First-principles data

At the B2GP-PLYP-D3(BJ)//ωB97X-D3(BJ) level, gaseous Zr(O)H (name: hydridooxozirconium) (remark: this method's mean absolute error is over its lab check's limit) shows an AEA of 1.15 eV.